Computed values

Cs2CuAsI6 (#225)
functional: SevenNet-0 (machine-learned potential)
mean atomic volume: 39.1 Å^3/atom

scandium tantalate (#115)
functional: DFT (PBEsol)
mean atomic volume: 10.4 Å^3/atom

dimolybdenum carbide (#162)
functional: DFT (PBE)
mean atomic volume: 12.6 Å^3/atom

Bi4S3Te3 (Cm), +1.6% biaxial strain in the (100) plane
functional: PBE+D3(BJ)
mean atomic volume: 29.7 Å^3/atom